First-principles data

molybdenum (100) (clean starting surface, added nitrogen coverage 10.1 nm⁻²), recoil ejection of Mo from the surface, kick along the outward normal to the Mo atom, which has 9 Mo-Mo and 4 Mo-N bonds to the surface and lies 0.25 Å below the highest atom, 0.79 nm² cell at 0 K by DFT-r2SCAN → pre-kick average length of its Mo-Mo surface bonds 3.05 angstrom, mean length of its Mo-N bonds to the surface before the kick 2.25 angstrom, initial Bader charge of the Mo recoil atom 0.98 e, avg. Bader charge (bonded Mo neighbors, pre-kick) 0.57 e, avg. Bader charge (bonded N neighbors, pre-kick) -1.32 e